Computed values

formula; symmetry; case; method; remark; result
one Ca atom on free-standing monolayer 1H-MoS2 with Re in place of one Mo; -; -; r2SCAN+rVV10; this method missed its lab check; "adsorption energy at the most stable site, relative to the isolated atom (positive = bound) 2.09 eV; energy of the transition state for crossing the sheet, with the free atom as zero 3.68 eV; ΔE at the most stable site vs. bulk Ca 0.15 eV; energy relative to bulk Ca at the transition state for passing through 5.91 eV; relative energy of the deepest site (zero: adatom on pristine sheet) -0.33 eV; transition-state energy of through-layer migration, adatom on the pristine layer as reference 5.44 eV"
diamond(111), with one H on each top C atom; -; "Si atom (in C3H9Si; bonded to 3 C, and to C of the surface) of the adsorbed product of the step C-H* + SiMe3(NMe2) → C-SiMe3* + HNMe2, coverage 1.14 per nm²"; r2SCAN on r2SCAN+rVV10 geometries; the product may have lower forms; "net Bader charge of the silicon atom in the ground state 2.63 e; Si Bader charge (core-hole state, incl. hole charge) 1.39 e; ΔN_Bader of the adsorbate (core-hole state minus ground state, overestimates charge transfer) 0.77"
Rh; Fm-3m; cleavage through a sheet of interstitial H in the (111) plane, 15.99 H per nm² or 1 per primitive cell of the plane, neutral cell, cut between atomic planes 2.19 Å apart; r2SCAN+rVV10 on r2SCAN geometries; not checked against measurements; "change in unrelaxed cleavage energy per H atom with respect to the pristine crystal -0.60 eV; critical stress σ_c for rigid cleavage, estimated at the r²SCAN peak-stress opening 27.6 GPa; relative shift of the maximum traction from the pure-crystal value, estimated at the opening of maximum traction in r2SCAN -25.3 %"
alpha-quartz SiO2; P3221; Ga on Si's site next to Ga on Si's site, in its lowest form at each charge; HSE; "the pair may not be bound; not checked against measurements"; "change in charged-state formation energy at E_F = VBM, q = -2, hydrostatic ΔV/V = -1.5% 51 meV; change in charged-state formation energy at E_F = VBM, q = -2, hydrostatic ΔV/V = +1.5% -50 meV; change in defect formation energy at -2% biaxial strain in the (001) plane for charge state -2, with the Fermi level at the VBM 156 meV; change in defect formation energy at +2% biaxial strain in the (001) plane for charge state -2, with the Fermi level at the VBM -176 meV; strain-induced shift in formation energy for the lowest-energy defect orientation, uniaxial stress along [100], -1% strain, q = -2, E_F = E_VBM 27 meV; strain-induced shift in formation energy for the lowest-energy defect orientation, uniaxial stress along [100], +1% strain, q = -2, E_F = E_VBM -78 meV"